Computed values

Within r2SCAN+rVV10, an unsupported 4-cation-layer (001) slab cleaved from ferroelectric o-HfO2 (Pca21) (polar along c, added OH⁻/H⁺ ion pairs at 1 per 26 Å² cell, anion on the positive face and cation on the negative) (remark: not checked against measurements; sensitive to the arrangement of H; the k-mesh can miss a band edge) is found to have an ionisation energy (polarization's positive face) of 6.36 eV, an ionisation energy (polarization's negative face) of 6.38 eV, an electron affinity (polarization's positive face) of 2.48 eV, an electron affinity (polarization's negative face) of 2.50 eV and a theoretical band gap (counting any surface states) of 3.88 eV.
The reaction [C3H7O]* + HfCl4 → Cl* + [C3H7O]HfCl3* at a full inhibitor layer of isopropanol (bound by iPrOH → C3H7O* + ½ H2; 3.8 per nm²), less one molecule per cell, on clean Ru(0001) (1.57 nm² slab cell, gas phase at 10 Pa) was studied in transition-state theory on r2SCAN+rVV10 (remark: not checked against measurements; a higher saddle may lie on the way; an unconfirmed saddle; the product can fall back, so it assumes a further step that takes 1 s; the separated products may be too high; with estimated vibrations), where its log10 of the net rate per site in s⁻¹, ignoring competing reactions (150 °C) equals -2.2, its log10 of the net rate per site in s⁻¹, ignoring competing reactions (250 °C) equals -1.8 and its log10 of the net rate per site in s⁻¹, ignoring competing reactions (350 °C) equals -1.5.
A Zn atom (bonded to 4 O; 3.49 Å from the defect) at interstitial H (charge -1; as H on metal; nearest metals Zn at 1.8 Å, Ga at 1.8 Å, In at 2.1 Å, In at 2.7 Å and Zn at 3.1 Å) in glassy InGaZnO4 was studied in HSE06 on r2SCAN geometries (remark: such values missed their lab check; a learned potential made the glass; usually not the lowest form at this charge), where its quadrupole coupling C_Q of ⁶⁷Zn equals 21.7 MHz.
Within r2SCAN-D4//ωB97X-D3(BJ), the gas-phase dissociative electron attachment e⁻ + TeCl(SH) → Te(SH) + Cl⁻ (remark: not checked against measurements) is found to have a thermochemical threshold energy at 0 K of -0.98 eV.